With PBEsol on HSE06 geometries, we obtain for Cl on C's site next to vanadium (V, which isn't a vacancy) on Si's site in 4H-SiC in P63mc (4H polytype, charge +1, spin 3/2, on the quasi-cubic site of C and the quasi-cubic site of Si, about Cs symmetry, nucleus: C with 4 Si at 1.87 to 1.89 Å, 5.9 Å from the atom with the most spin) a ¹³C Fermi contact term a of 9.75 MHz, a dipolar ¹³C hyperfine coupling constant T (A∥ = a<sub>iso</sub> + 2T) of 0.38 MHz and a site spin magnetisation (Voronoi-cell integration) of 0.024 electrons.